Calculations on F trapped at a vacancy of W in WN (Pm-3m) (F next to 3 W, host N displaced off the lattice sites) with RPBE on rescaled r²SCAN geometries (remark: not checked against measurements; the lowest interstitial has a host atom off its site, which may take a high barrier to reach; in the undisturbed crystal it would dissolve less, bind to vacancies much more strongly and perhaps move faster) yield a binding energy E_b between the vacancy and the F interstitial (zero-point vibrations omitted, positive if binding is favourable) of 3.36 eV and a zero-point-corrected vacancy binding energy E_bind of interstitial F (ZPE from r2SCAN, positive when binding is favorable) of 3.36 eV.